glassy InGaZnO4, O atom (bonded to 1 In, 1 Ga and 1 Zn; 3.41 Å from the defect) at an O vacancy (charge 0; the missing O was bonded to 1 In, 1 Ga and 1 Zn; nearest metals Zn at 1.7 Å, Ga at 1.7 Å, In at 2.5 Å, Ga at 2.6 Å and In at 2.9 Å) | r2SCAN (remark: not checked against measurements; a learned potential made the glass; includes a lasting rearrangement of the glass; with the core hole its sign may differ) | initial-state ΔBE(O 1s) vs. the O mean in the defect-free film: -0.60 eV | initial-state ΔBE(O 1s) vs. the same atom without the defect: -0.32 eV